Calculated properties

When Au2 Se4 Si1 Sr1(010) surface [I222] (7.7-Å-thick slab) is calculated with HISS, the IP is 6.40 eV.